First-principles data

tetragonal RbKNaTaSe4 (I-4, No. 82) was studied in revPBE0 (remark: doubtful: it includes the strain energy of another functional's geometry), where its mixing energy relative to RbNa2TaSe4 and RbK2TaSe4 in the I-42m structure equals -2.266 meV per atom.